Computed values

When a neutral Se vacancy (site 1 of 4) in Hf3Se4Te2 (P3m1) (36-atom cell, from the pure elements) is calculated with rVV10, the E_form is 4.0 eV. We ran r2SCAN+SOC on the (10-10) surface of Sc4RhPd2Ga (R-3m) (4.0 Å film) (remark: doubtful: it includes the strain energy of another functional's geometry) and found that its surface energy is 1.5 J m⁻². When substitutional P on the Se site (site 3 of 5) in Cd₆Se₅Te (Pm) (1 in 10) is calculated with TASK (remark: doubtful), the total spin magnetic moment of the cell is 0.482 Bohr magnetons and the highest spin magnetic moment among all atomic sites is 0.094 Bohr magnetons. We ran HSE06 on BeHg₂S₃ (Cmc2₁) and found that its volume per atom is 21 Å^3/atom. We ran rVV10 on Zr4I4Br3Cl (P1) and found that its volume per atom is 30 Å^3/atom. We ran r2SCAN+rVV10 on the (110) surface of Hf₂TaIr (P4/mmm) (4.6 Å film) and found that its work function Φ is 4.2 eV. When the (100) surface of LaAu₂Zn₂ (I4/mmm) (8.2 Å film) is calculated with r2SCAN, the mean NN distance is 2.710 Å, the distance between the top and bottom atomic planes of the slab is 6.156 Å and the shortest interatomic distance is 2.580 Å. We ran PBEsol on Co substituting for Ni in Tb2NiAs2 (P63/mmc) (1 in 6) and found that its substitutional energy is 0.5 eV.